{"compound": "MgFeF4", "space_group": "C2/c", "system": "O substituting for F (next to 1 Fe and 2 Mg), 1 in 16", "method": "DFT-PBEsol", "ΔE_sub [eV]": 1.01}
{"compound": "strontium iridium oxide Sr2Ir3O8", "space_group": "C2/m", "system": "S atom occupying an O lattice site (site 3 of 3), 1-in-16 replacement", "method": "DFT-PBEsol", "average DOS within approximately ±0.4 eV of the Fermi level [states/eV per atom]": 0.489, "near-EF spin polarization [%]": -0.80, "total magnetic moment per cell [μB]": 0.490, "highest spin moment of any atom [μB]": 0.105}
{"compound": "In3GaTe2Se2", "space_group": "P3m1", "system": "neutral Se vacancy (site 1 of 4), 48-atom cell", "method": "HSE06+D3(BJ)", "theoretical energy gap between occupied and unoccupied states [eV]": 0.135}
{"compound": "dicalcium stannate", "space_group": "Imma", "method": "hybrid DFT (HSE06)", "lattice parameter along the a axis [Å]": 6.470, "b-axis length [Å]": 6.645, "cell length c [Å]": 9.509}